Relaxed structures from a DFT study of the reaction B-O-H* + AlMe3 → B-O-AlMe2* + CH4 (next cycle's ligand exchange; following O-H* + BCl3 → O-BCl2* + HCl and then O-BCl2* + H2O → O-BCl(OH)* + HCl and then O-BCl(OH)* + H2O → O-B(OH)2* + HCl; the grafted B is bonded to one O of the surface) on α-cristobalite SiO2(101) with 4.9 single silanols per nm²

They can include metastable forms, forms that only their symmetry keeps from distorting, and reference structures, such as a clean host or a free molecule. Many lattices were held, and may come from another functional. Learned potentials proposed many of the starting structures, and made any amorphous part.

A slab (1 Al, 1 B, 2 C, 22 H, 66 O and 32 Si atoms), relaxed in r2SCAN+rVV10 with the first 40 atoms held:
124
Lattice="12.8567 0 0 -2.0524 12.6918 0 0 0 27.5" pbc="T T F"
H 7.08 2.814 6
H 3.353 5.987 6
H -0.375 9.16 6
H 8.755 12.333 6
H 1.73 0.184 6.474
H 10.859 3.357 6.474
H 7.132 6.53 6.474
H 3.405 9.703 6.474
O 5.86 1.102 7.332
O 2.133 4.275 7.332
O 11.262 7.448 7.332
O 7.535 10.621 7.332
Si 6.589 2.542 7.355
Si 2.862 5.715 7.355
Si -0.866 8.888 7.355
Si 8.264 12.061 7.355
Si 2.254 0.294 7.843
O 9.266 0.518 7.774
Si 11.383 3.467 7.843
O 5.539 3.691 7.774
Si 7.656 6.64 7.843
O 1.812 6.864 7.774
Si 3.929 9.813 7.843
O 10.942 10.037 7.774
O 0 2.816 7.898
O 9.129 5.989 7.898
O 5.402 9.162 7.898
O 1.675 12.335 7.898
Si 5.232 0.017 8.345
O 2.383 1.84 8.29
Si 1.505 3.19 8.345
O 11.512 5.013 8.29
Si 10.634 6.363 8.345
O 7.785 8.186 8.29
Si 6.907 9.536 8.345
O 4.058 11.358 8.29
O 7.806 2.577 8.414
O 4.078 5.75 8.414
O 0.351 8.923 8.414
O 9.48 12.096 8.414
Si 5.383 4.897 8.844
Si 1.651 8.063 8.85
Si 10.776 11.234 8.849
Si 9.104 1.719 8.852
O 10.411 2.669 8.867
O 6.681 5.855 8.862
O 2.949 9.026 8.866
O -0.774 12.189 8.87
O 5.183 0.632 9.846
O 1.549 3.796 9.843
O 10.686 7.016 9.817
O 6.945 10.209 9.812
O 8.88 1.155 10.35
O 5.23 4.322 10.34
O 1.476 7.447 10.334
O 10.556 10.616 10.325
O 9.326 5.279 11.217
O 5.477 8.54 11.173
Si 4.612 0.465 11.348
O 0.154 2.151 11.337
Si 0.934 3.569 11.318
Si 10.05 6.726 11.264
Si 6.294 9.932 11.255
O 1.745 11.757 11.464
O -0.102 4.773 11.631
O 8.986 7.889 11.613
O 5.277 11.122 11.649
O 3.655 1.687 11.783
Si 5.766 4.592 11.844
Si 11.079 10.786 11.845
Si 9.453 1.323 11.857
Si 1.995 7.656 11.853
O 10.919 0.673 11.962
O -0.303 10.144 12.006
O 7.22 3.934 12.077
O 3.475 7.049 12.076
O 5.927 6.167 12.175
O 2.115 9.232 12.186
O -1.635 12.346 12.223
O 9.583 2.875 12.285
Si 5.008 7.485 12.316
O 5.863 0.485 12.376
Si 12.445 1.032 12.359
O 2.086 3.635 12.448
Si 8.769 4.268 12.363
O 11.218 6.781 12.383
O 7.461 9.908 12.373
Si 1.21 10.543 12.391
Si 8.765 9.026 12.746
O 4.696 3.922 12.828
Si -0.325 5.914 12.759
O 0.961 6.896 12.836
O 10.051 10.007 12.825
Si 5.094 12.282 12.756
O 8.453 0.525 12.852
Si 3.459 2.883 12.886
O 8.975 4.982 13.815
O 5.203 8.183 13.778
O 12.583 1.611 13.872
O 1.375 10.949 13.957
H 6.102 8.139 14.139
H 6.701 2.292 14.238
H 9.863 4.904 14.195
O -0.69 5.24 14.195
O 8.399 8.322 14.168
O 4.732 11.613 14.214
H 8.737 7.429 14.315
H 4.884 10.663 14.306
O 3.366 2.364 14.394
H 0.115 0.986 14.497
H -0.165 4.486 14.484
B 1.244 12.126 14.615
O 2.125 0.09 14.738
H 2.311 1.059 14.79
H 3.248 12.236 14.896
O 4.461 0.002 15.165
C 6.419 2.369 15.293
Al 4.558 1.896 15.641
H 6.624 3.405 15.589
H 7.117 1.743 15.863
C 3.742 2.019 17.407
H 2.748 1.557 17.451
H 3.616 3.061 17.722
H 4.349 1.533 18.179
